Calculated properties

We ran r2SCAN+rVV10 on NbTeCl in R3m and found that its net spin moment is 0.00 μB per atom. We ran GGA-PBE on Rb2WSe4 in C2/m and found that its heat of formation is -0.84 eV per atom. When Fe3CoLi4O8 in C2/m is calculated with r2SCAN+U, the atomic volume is 9.1 Å^3/atom. When ZrMgCu2Se4 in I-42m is calculated with GGA-PBE, the atomic volume is 24.6 Å^3/atom. When manganese(II) sulfate in I41/amd is calculated with PBE0, the bandgap calculated with the PBE0 hybrid functional is 7.50 eV. When VCl2 in Fd-3m is calculated with r2SCAN+U+rVV10, the degree of spin polarisation of a current flowing in the best direction is 0.0 %, the largest altermagnetic splitting between spin-up and spin-down bands is 0.00 eV, the average AM spin splitting is 0.000 eV and the altermagnetic (AM) stabilisation energy ΔE = min(E_non-AM) − min(EAM) is -0.7 meV per magnetic atom. We ran r2SCAN+rVV10 on LaSbTe in Pnma and found that its net spin moment is 0.00 μB per atom. When Ga4FeMo in F222 is calculated with r²SCAN, the atomic volume is 14.6 Å^3/atom.